Computed values

At the DFT (PBE) level, the (010) surface of Pt2GeSi (#11) (7.3 Å thick film) (remark: doubtful: it includes the strain energy of another functional's geometry) shows a specific surface energy of 1.27 J/m2.